CuAu-I ordered InGaAs2 (P-4m2), S on As's site next to interstitial H, In and Ga in alternate (001) planes (the real alloy is mostly random), charge 0, Cs symmetry; PBEsol at r2SCAN's lattice; bond length H-Ga (at the defect, 64-site cell, one k-point) 1.629 Å; bond length S-Ga (at the defect, 64-site cell, one k-point) 2.369 Å
zinc-blende gallium phosphide, interstitial H atom complexed with a S dopant on a P site, q = 0, C3v; PBEsol at r2SCAN's lattice; bond length H-Ga (at the defect, 64-site cell, one k-point) 1.645 Å; mean distance from S to 3 Ga neighbours (for the defect's S, 64-site cell, one k-point) 2.371 Å